Simulation summary

## ordered Ba₀.₂₅Sr₀.₇₅O in Pm-3m, -2% (001) biaxial strain
r2SCAN results
energy relative to the unstrained cell: 9.157 meV/atom
mean in-plane stress, positive in tension: -4.215 GPa

## KClF₆ in R-3
LDA results
hole mass (harmonic mean over directions): 3.815 m_e

## LiSb₃O₄Br₂ in Amm2, keeping the LiSb₃O₄Cl₂ lattice
PBEsol results
lowest optical phonon at the zone centre (negative if imaginary): 81.21 cm⁻¹
mean electronic relative permittivity: 6.857
long-wavelength refractive index (mean over directions): 2.619

## Mo₃S₂SeTe₃ in Cm, 2 GPa
r²SCAN+rVV10 results
computed band gap: 0.65 eV

## Pd₃Zn in P-6m2
optB88-vdW results
density of states within about 0.2 eV of the Fermi level: 0.874 states/eV per atom
mean Fermi velocity: 3.653 10⁵ m/s

## Mo₂RhCo in Pmmm
HSE06 results
volume: 13.4 Å³ per atom

## Sc2IrPd in P4/mmm
MACE-MPA-0 (machine-learned potential) results
lowest optical phonon at the zone centre (negative if imaginary): 88.53 cm⁻¹

## LaZrCu₂Sb₂ in P-3m1
PBEsol results
resistivity at 300 K: 52.8 μΩ cm

## Tl₂HfBr₂I₄ in C2/m
evGW0@PBEsol results
computed smallest direct gap: 3.671 eV

## Ga₂Al₄N₅P in P3m1, +2.25% (11-20) biaxial strain
HSEsol+SOC results
volume: 12.2 Å³ per atom

## Mg₂La₂Au₂Si₃Ge in C2
r²SCAN+SOC results
density of states within about 0.2 eV of the Fermi level: 0.330 states/eV per atom

## HfW₂SiC₄ in P3m1
vdW-DF3-opt1 results
volume: 13.0 Å³ per atom